Computed values

When the step CH$_{3}$CH$_{2}$OH* → CH$_{2}$CH$_{2}$OH* + H* on p-cymene-precovered Ru(0001) (0.6 p-cymene/nm²) (1.59 nm² cell, cymene: p-cymene) is calculated with r2SCAN+rVV10//rev-vdW-DF2 (remark: the same calculation in rev-vdW-DF2 missed its lab check on clean surfaces' barriers; the clean surface's cell may differ in width), the ΔΔE_TS (covered − clean, each vs. gas phase) is 0.21 eV.

We ran optB88-vdW//rev-vdW-DF2 on N$_{2}$H$_{4}$* → NH$_{2}$NH* + H* on Mo(110) precovered with 1.7 C$_{6}$H$_{6}$/nm² (lateral cell area: 1.75 nm²) (remark: the same calculation in rev-vdW-DF2 missed its lab check on clean surfaces' barriers; the clean surface's cell may differ in width) and found that its ΔΔE_TS (covered − clean, each vs. gas phase) is 0.26 eV.

We ran r2SCAN+rVV10//rev-vdW-DF2 on the reaction Ru(dmbd)(CO)3* → Ru(CH3C(CH2)C(CH2)CH2)(CO)3* + H* on Al-terminated RuAl(100) precovered with 1.9 CH3CH(CH2)CH3 per nm² (1.61 nm² cell, dmbd: 2,3-dimethylbutadiene) (remark: the same calculation in rev-vdW-DF2 missed its lab check on clean surfaces' barriers; DFT didn't follow the whole path; it binds differently on the clean surface) and found that its ΔΔE_TS (covered − clean, each vs. gas phase) is 0.26 eV.

When the reaction SiH2I2* → SiH2I* + I* on Si-terminated PtSi(011) (axes b < a < c) precovered with 4.4 PF3 per nm² (1.58 nm² cell) is calculated with RPBE//rev-vdW-DF2 (remark: the layer has a lower arrangement that the search missed; the surface itself rearranges; the layer rearranges into a higher form than its reference, and a lower one may exist; the search may have missed a lower arrangement of the layer; it binds differently on the clean surface), the ΔΔE_TS (covered − clean, each vs. gas phase) is 1.61 eV.

When the reaction Si2H6* → SiH3SiH2* + H* on Si-terminated tetragonal MoSi2(112) precovered with 3.6 (Cp) per nm² (lateral cell area: 1.65 nm²) is calculated with rev-vdW-DF2 (remark: this method missed its lab check on clean surfaces' barriers; the layer rearranges into a higher form than its reference, and a lower one may exist; the search may have missed a lower arrangement of the layer; the clean surface's cell may differ in width; it binds differently on the clean surface), the ΔΔE_TS (covered − clean, each vs. gas phase) is 0.79 eV.

We ran rev-vdW-DF2 on the reaction Rh(Me-amd)(CO)2* → Rh(CH3NC(CH3)NCH2)(CO)2* + H* on Rh(111) precovered with 1.9 Me-amd per nm² (1.57 nm² cell, Me-amd: N,N'-dimethylacetamidinate) (remark: this method missed its lab check on clean surfaces' barriers; it binds differently on the clean surface) and found that its ΔΔE_TS (covered − clean, each vs. gas phase) is 0.31 eV.

When the reaction CH3OH* → CH3* + OH* on Ir(211) precovered with 1.6 hfac per nm² (1.82 nm² cell, hfac: hexafluoroacetylacetonate) is calculated with RPBE//rev-vdW-DF2 (remark: the clean surface's cell may differ in width), the ΔΔE_TS (covered − clean, each vs. gas phase) is -0.39 eV.

When the reaction Rh(CH2CHCH2)(CO)2* → Rh(CH2CHCH2)(CO)* + CO* on Si-terminated MnP-type RhSi(011) (axes b < a < c) precovered with 3.8 CH2CHCH2 per nm² (lateral cell area: 1.58 nm²) is calculated with RPBE//rev-vdW-DF2 (remark: the layer has a lower arrangement that the search missed; the layer rearranges into a higher form than its reference, and a lower one may exist; the clean surface's value is doubtful), the ΔΔE_TS (covered − clean, each vs. gas phase) is 1.99 eV.

When Si$_{3}$H$_{8}$* ⟶ SiH$_{3}$SiH$_{2}$SiH$_{2}$* + H* on a 3.4 nm⁻² EtCp-precovered, Si-terminated CoSi$_{2}$(111) surface (lateral cell area: 1.49 nm²) is calculated with rev-vdW-DF2 (remark: this method missed its lab check on clean surfaces' barriers; the layer has a lower arrangement that the search missed; the barrier may be too high, as the path starts above the reactants' lowest state; the clean surface's cell may differ in width; the clean surface's value is doubtful), the ΔΔE_TS (covered − clean, each vs. gas phase) is 1.67 eV.

When the reaction SiH3CH3* → SiH2CH3* + H* on Si-terminated tetragonal WSi2(112) precovered with 12.9 O per nm² (1.24 nm² cell) is calculated with rev-vdW-DF2 (remark: this method missed its lab check on clean surfaces' barriers; the surface itself rearranges; may include a further rebuilding of the surface; it binds differently on the clean surface), the ΔΔE_TS (covered − clean, each vs. gas phase) is 0.62 eV.

When Al(CH$_{3}$)$_{3}$* → Al(CH$_{3}$)$_{2}$* + CH$_{3}$* on Cl-precovered, Al-terminated Al$_{3}$Ta(110) (8.6 Cl/nm²) (lateral cell area: 1.4 nm²) is calculated with RPBE//rev-vdW-DF2 (remark: the layer has a lower arrangement that the search missed; the surface itself rearranges; counts from the reactant's rearranged layer; the top may be too high, as its layer is in a higher form than the reactant's; may include a further rebuilding of the surface; the clean surface was searched harder than the layer; only an estimate, as no saddle converged; it binds differently on the clean surface; the clean surface's value is doubtful), the ΔΔE_TS (covered − clean, each vs. gas phase) is 1.26 eV.

When the splitting of surface-bound SiH$_{3}$CH$_{3}$ into adsorbed SiH$_{2}$CH$_{3}$ and one hydrogen adatom on the silicon-terminated (10$\bar{1}$2) face of NbSi$_{2}$ precovered with 6.5 bromine atoms per square nanometer (lateral cell area: 1.53 nm²) is calculated with r2SCAN+rVV10//rev-vdW-DF2 (remark: the same calculation in rev-vdW-DF2 missed its lab check on clean surfaces' barriers; the surface itself rearranges; it binds differently on the clean surface), the ΔΔE_TS (covered − clean, each vs. gas phase) is 1.38 eV.